Calculations on TaH2 [Fm-3m] with linear response in PBEsol yield an electron-phonon coupling strength of 0.72.